| formula | space group | functional | direct absorption edge (α = 1 μm⁻¹) [eV] | calculated onset energy in excess of the band gap E_g [eV] | direct absorption edge (α = 10 μm⁻¹) [eV] | direct absorption coefficient at 589 nm [per μm] | ideal solar cell efficiency for a 0.5 μm thick absorber with direct absorption only [%] |
|---|---|---|---|---|---|---|---|
| RbSnF3 | Pmmn | r2SCAN+rVV10 shifted to the HSE06 gap | 4.72 | 0.18 | 4.74 | 0.00 | 0.0 |